Calculated properties

Q: What does r2SCAN+D3(BJ) give for Al substituting for V (4-fold site) in beta-V2O5 in P21/m (1 in 8)?
A: The M_tot per cell is 2 μ_B and the largest on-site spin moment is 0.750 μ_B.

Q: What does TASK give for Cu_Mn in MgMnC2O6 in R-3, rhombohedral (sublattice concentration 1/4) (remark: doubtful: the moment doesn't fit the electron count, so bands are partly filled on this k-mesh)?
A: The M_tot per cell is 15.9 μ_B and the largest on-site spin moment is 4.657 μ_B.

Task: estimate the DFT (r2SCAN) result for a neutral La-on-Ca antisite in Ca2LaFeO6 in R-3 (40-atom cell) (remark: not the ground state).
Answer: M_tot per cell 11 μ_B and largest on-site spin moment 2.493 μ_B

Q: What does optB88-vdW give for H_O (4-fold site) in Zr3GeO8 in Fmm2, orthorhombic (sublattice concentration 1/16)?
A: The M_tot per cell is 1 μ_B and the largest on-site spin moment is 0.236 μ_B.

Task: estimate the HLE17 result for neutral V_Al (site 4 of 5) in ScAl5N6 in P3m1, trigonal (periodic cell with 48 atoms).
Answer: M_tot per cell 3 μ_B and largest on-site spin moment 0.620 μ_B

Task: estimate the DFT (LDA) result for a neutral Al-on-As antisite (site 1 of 3) in Ga4Al2P3As3 in Pm (24-atom cell) (remark: doubtful).
Answer: M_tot per cell 0.127 μ_B and largest on-site spin moment 0.051 μ_B

Task: estimate the DFT (PBEsol) result for Gd_Sc in wolframite-type ScTaO4 in P2/c, monoclinic (sublattice concentration 1/4).
Answer: M_tot per cell 7 μ_B and largest on-site spin moment 6.743 μ_B

Q: What does DFT (LDA) give for neutral V_La in LaY3O6 in R3, rhombohedral (periodic cell with 70 atoms)?
A: The M_tot per cell is 3 μ_B and the largest on-site spin moment is 0.623 μ_B.

Q: What does DFT (PBEsol) give for a neutral Si vacancy (site 1 of 2) in GeSi5N8 in I-4 (28-atom cell) (remark: doubtful: the cell isn't fully relaxed)?
A: The M_tot per cell is 4 μ_B and the largest on-site spin moment is 0.452 μ_B.

Q: What does DFT (r2SCAN) give for Au substituting for Mg in antifluorite Mg2Ge in Fm-3m (1 in 16) (remark: doubtful: the moment doesn't fit the electron count, so bands are partly filled on this k-mesh)?
A: The M_tot per cell is 0.777 μ_B and the largest on-site spin moment is 0.073 μ_B.

Q: What does PBEsol+SOC give for Ti_Al in ordered AlP0.75As0.25 in I-42m, tetragonal (sublattice concentration 1/16)?
A: The M_tot per cell is 0.998 μ_B, the largest on-site spin moment is 0.740 μ_B and the max. abs. orbital moment on a single atom is 0.014 μ_B.

Task: estimate the DFT (r2SCAN) result for Pt_In in CdIn2O4 in I4_1/amd, tetragonal (sublattice concentration 1/8) (remark: doubtful).
Answer: M_tot per cell 0.222 μ_B and largest on-site spin moment 0.092 μ_B

Q: What does hybrid DFT (HSE06) give for a neutral Zn vacancy (next to 3 S and 1 Se) in Be2Zn3S3Se2 in R3m (70-atom cell) (remark: doubtful)?
A: The M_tot per cell is 2 μ_B.

Q: What does hybrid DFT (HSE06) give for N substituting for O in CmO2 in Fm-3m (1 in 16)?
A: The M_tot per cell is 47 μ_B and the largest on-site spin moment is 6.276 μ_B.

Task: estimate the DFT (r2SCAN) result for neutral V_Al (site 3 of 4) in Sc3InAl4N8 in Pm, monoclinic (periodic cell with 48 atoms).
Answer: M_tot per cell 3 μ_B and largest on-site spin moment 0.564 μ_B

Q: What does AM05 give for neutral Sc_V in BaScV2O8 in P-3m1, trigonal (periodic cell with 36 atoms) (remark: doubtful: a missing or small moment may come from starting with too little spin, or none)?
A: The M_tot per cell is 0.002 μ_B and the largest on-site spin moment is 0.001 μ_B.

Task: estimate the DFT (PBEsol) result for neutral Vac_Ti (6-fold site) in HfTi2VO8 in Cm, monoclinic (periodic cell with 36 atoms).
Answer: M_tot per cell 1 μ_B and largest on-site spin moment 0.301 μ_B

Task: estimate the DFT (r2SCAN) result for neutral Mg_In (site 1 of 2) in MgIn2HfO6 in R3, rhombohedral (periodic cell with 40 atoms).
Answer: M_tot per cell 1 μ_B and largest on-site spin moment 0.121 μ_B

Task: estimate the TASK result for I_Se (site 3 of 4) in MgZn7S4Se4 in P3m1, trigonal (25% I-doped).
Answer: M_tot per cell 1 μ_B and largest on-site spin moment 0.372 μ_B

Task: estimate the mTASK result for a neutral Ta vacancy in InTaO4 in Cmmm (24-atom cell).
Answer: M_tot per cell 5 μ_B and largest on-site spin moment 0.930 μ_B

Task: estimate the r2SCAN+D3(BJ)-ATM result for Ti_Al (next to 1 Cl) in Al2Te2ClI in Cm, monoclinic (sublattice concentration 1/12).
Answer: M_tot per cell 1 μ_B and largest on-site spin moment 0.837 μ_B

Task: estimate the r2SCAN+rVV10 result for neutral F_i in ZnTiN2 in I-42d, tetragonal (periodic cell with 40 atoms) (remark: doubtful: the moment doesn't fit the electron count, so bands are partly filled on this k-mesh).
Answer: M_tot per cell 0.742 μ_B and largest on-site spin moment 0.077 μ_B

Q: What does vdW-DF-cx give for Te_Br (site 2 of 5) in CsHf2Br9 in P2/c, monoclinic (sublattice concentration 1/36)?
A: The M_tot per cell is 1 μ_B and the largest on-site spin moment is 0.831 μ_B.

Q: What does GAM give for Ta substituting for Se (site 2 of 2) in epsilon-InSe in P-6m2 (1 in 16) (remark: doubtful: the moment doesn't fit the electron count, so bands are partly filled on this k-mesh)?
A: The M_tot per cell is 0.761 μ_B and the largest on-site spin moment is 0.326 μ_B.